Crystal; Symmetry; Theory; Result
α-sodium hexafluoroarsenate; -; DFT (r2SCAN); "stiffness coefficient c11 23.0 GPa; stiffness coefficient c12 -2.2 GPa; stiffness coefficient c13 10.5 GPa; stiffness coefficient c33 31.3 GPa; stiffness coefficient c44 19.6 GPa; stiffness coefficient c14 -9.9 GPa"
Cu(NO3)2·6H2O; P-1; r2SCAN+rVV10; "stiffness coefficient c24 -0.1 GPa; stiffness coefficient c25 1.2 GPa; stiffness coefficient c26 5.9 GPa; stiffness coefficient c34 -1.2 GPa; stiffness coefficient c35 0.4 GPa; stiffness coefficient c36 1.4 GPa"